| compound | symmetry | functional | remark | result |
|---|---|---|---|---|
| rhenium ditelluride (ReTe2) | Pa-3 | rev-vdW-DF2 | doubtful | N(E) within ~0.4 eV of E_F 1.024 states/eV per atom |
| In3P2As | Imm2 | PBEsol | - | incompressibility 63 GPa |